Computed values

bismuth gallium selenide (BiGaSe₃) (No. 11), (0 1 0) facet, 15.6 Å film / EV93 (remark: doubtful: the cells may differ in a second way, such as a distortion that only some of them made, so their differences needn't come from the stated change) / electron affinity 3.7 eV
MoCoGa intermetallic (No. 216) / DFT-PBEsol (remark: without LO-TO splitting) / highest Γ-point phonon frequency 290 cm⁻¹
strontium tantalum oxide (SrTa₃O₆) (No. 160), W_Ta defect, 1 in 15 / r2SCAN+SOC / electronic density of states near the Fermi level (within about 0.4 eV) 0.370 states/eV per atom
Pt3Pd (P63/mmc) / MACE-MPA-0 (machine-learned potential) / G_H 36.67 GPa / E_Hill 103.8 GPa / single-crystal elastic constant C11 267.0 GPa / single-crystal elastic constant C12 209.0 GPa / single-crystal elastic constant C13 144.5 GPa / single-crystal elastic constant C33 322.3 GPa
titanium platinum selenide (TiPt₃Se₈) (No. 164) / optB88-vdW (remark: doubtful: the average over energy may be far from the value at the Fermi level itself, and can even change the other way) / electronic density of states near the Fermi level (within about 0.4 eV) 0.273 states/eV per atom
V₄Al₃ intermetallic (No. 139), (1 0 0) facet, 6.2 Å film / DFT-PBEsol / work function Φ 3.6 eV
aluminum sulfide (Al₂S₃) (No. 109) / DFT-HSE06 / calculated bandgap 4.3 eV; vs measured: Al2S3 (α, P61): band gap 4.1 eV (300 K)
Nb₃Mo₂Ru intermetallic, thin film exposing the (010) face, about 14 Å thick ({110} on the underlying cubic axes) / MVS / work function Φ 4.3 eV